Formula & System & Theory & B-H bond length in the transition state (breaking bond) [Å] & Transition-state imaginary-mode wavenumber with immobile slab atoms, sign dropped [cm⁻¹] & Q_ads^TS (Bader, net) [e] & Zero-point energy contribution to the forward activation barrier [eV] \\
\hline
BH3(a) → BH2(a) + H(a) on the Ru(10-15) surface with a preadsorbed boron density of 11.8 atoms/nm² & 1.35 nm² of surface per periodic cell & rev-vdW-DF2 & 2.17 & 267 & -0.18 & -0.07 \\